DFT results

Within one-shot HSE06 on r²SCAN+rVV10 orbitals and geometries, a polar o-phase (Pca21) ZrO2 (101) film with 6 layers of metal ions and vacuum on both sides (polar axis along c, 3 H2O adsorbed on each surface and 1 H⁺ transferred from the positive to the negative surface per 37 Å² cell) (remark: this method missed its lab check; sensitive to the arrangement of H; the k-mesh can miss a band edge) is found to have an ionization energy from the bulk VBM at the positive polar surface of 7.46 eV and an ionisation potential from the bulk valence band maximum at the negatively polarised face of 6.21 eV.

Within r2SCAN, an O atom (bonded to 1 In and 2 Ga at 1.87 to 2.02 Å) in amorphous multicomponent oxide with In, Ga and Zn cations in a mole ratio of 1:4:1 (non-defective cell, melt-quench realization 1) (remark: such values missed their lab check; a learned potential made the glass) is found to have a C_Q(¹⁷O) of 7.09 MHz and an asymmetry parameter η of the electric field gradient tensor of 0.19.

The reaction Ru(EtCp)2 → C14H17Ru* + H* (by C-H scission, and then H2O leaves to the gas; Ru(EtCp)2 = bis(ethylcyclopentadienyl)ruthenium) at a full inhibitor layer of acetic acid (bound by AcOH + OH* → C2H3O2* + H2O; 5.7 per nm²), less one molecule per cell, on wurtzite CoO(0001) with 5.7 bridging OH per nm² (a model of native cobalt oxide) (1.40 nm² supercell, gas pressure 10 Pa) was studied in transition-state theory on r²SCAN+rVV10 (remark: not checked against measurements; with estimated vibrations), where its log10 k in s⁻¹ for the product desorption step at 250 °C equals 5.4 and its log10 γ (γ = reaction probability per collision) at 250 °C equals -19.5.

SiCl2 on a tetragonal MoSi2(110) surface terminated by both Mo and Si atoms was studied in detailed balance with unit sticking on RPBE//rev-vdW-DF2 (remark: the same calculation in rev-vdW-DF2 missed its lab check on binding energies), where its log₁₀ of the desorption rate coefficient in s⁻¹ at 200 °C equals -0.5, its log₁₀ of the desorption rate coefficient in s⁻¹ at 300 °C equals 2.5 and its log₁₀ of the desorption rate coefficient in s⁻¹ at 400 °C equals 4.5.

Within ωB97M-V/SMD//B3LYP-D4 with 12 explicit outer waters, aqueous C10H13N2O8³⁻ (singlet, protonated at amine N; ligand, in any protonation state: ethylenediaminetetraacetate) is found to have an average total charge on the outer waters (IAO analysis) of -0.96 e.

A C atom (in C4H10AlO; bonded to H, O and 2 C) of the adsorbed product of the step O-H* + AlMe2(OiPr) → O-AlMe(OiPr)* + CH4 on hydroxylated α-Al2O3(0001) surface with 15.3 bridging OH groups per nm² (0.73 nm⁻² coverage) was studied in r²SCAN ΔSCF on r²SCAN+rVV10 geometries (remark: its lab check passed, but had no case like this; the product may have lower forms), where its E_B(C 1s) (adsorbate-free surface E_vac = 0, calibrated to one experimental line) equals 290.45 eV.

Within ωB97X-D3(BJ), gaseous GaMe2(OEt)⁺ (doublet, cation of: ethoxodimethylgallium) is found to have a zero-point vibrational energy of 3.801 eV.

The reaction Mo(CO)6 → Mo(CO)5* + CO (neutral ligand's displacement) on hydroxylated monoclinic HfO2(-111), with 2.3 terminal OH and 2.3 bridging OH per nm² (1.31 nm² cell) was studied in transition-state theory on r²SCAN+rVV10 (remark: not checked against measurements; a more strongly bound state lies off this path; the barrier may be largely the molecule's release from another site), where its base-10 logarithm of the rate constant (s⁻¹) at 100 °C, with the adsorbed state as the initial state equals -2.6, its base-10 logarithm of the rate constant (s⁻¹) at 200 °C, with the adsorbed state as the initial state equals 0.6, its base-10 logarithm of the rate constant (s⁻¹) at 300 °C, with the adsorbed state as the initial state equals 2.8 and its base-10 logarithm of the rate constant (s⁻¹) at 400 °C, with the adsorbed state as the initial state equals 4.3.

Within r²SCAN-D4/SMD//B3LYP-D4, aqueous-phase scission of the silicon–germanium bond in SiH(GeH3)(SiH3)-GeH3 (a molecular model for SiGe) by the F⁻ ion (3 added explicit waters, c(etchant) = 1 mol/L, along the associative path) (remark: this method missed its lab check; ωB97M-V's barriers for Ge and SiGe are far above those from measured etch rates) is found to have a Δ‡G at 25 °C (greatest increase from the reactants or any preceding local minimum) of 90.9 kJ/mol and a log10 of the reaction rate per bond in 1/s from the Eyring equation at 25 °C with 1 M etchant of -3.1.

Within rev-vdW-DF2, the elementary step cyclo[CH2CH2CHCHCH2CHCHCH]* + O* -> cyclo[CH2CHCHCHCH2CHCHCH]* + OH* on the Rh(111) surface (remark: a lower path, on which other bonds change too, may exist) is found to have a C-H separation at the saddle point for the dissociating bond of 1.40 angstrom, a transition-state H–O distance for the bond being formed of 1.43 angstrom, a magnitude of the imaginary vibrational wavenumber at the saddle point, slab kept rigid of 1421 cm^-1, a q_ads(TS), net Bader charge of -0.78 e and a ΔZPE‡ (forward) of -0.15 eV.

Within r²SCAN+rVV10, acetylacetone (enol) adsorbed on α-quartz SiO2(0001) with 9.7 geminal silanols per nm² (coverage 0.70 per nm², intact) is found to have a Bader charge on the adsorbate (net, positive for electron loss) of 0.05 e and a vacuum-level change caused by the adsorbate of -0.68 eV.

Within HSE06-D3(BJ)//r²SCAN+rVV10, the reaction HfCl* + F* + SiCl4(g) → HfCl2* + SiFCl3(g) at a top Hf atom (originally bonded to already come out onto the surface, 6.3 Å from its site, and has 6 F) on fluorinated m-HfO2(-111), F areal density 18.3 × 10¹⁴ cm⁻² (rebuilt surface, 1.31 nm² simulation cell) (remark: not checked against measurements; the surface has many rebuilt forms, and lower ones may exist; the surface is metastable, as it has a lower form) is found to have a reaction energy of the ligand's uptake of -0.28 eV.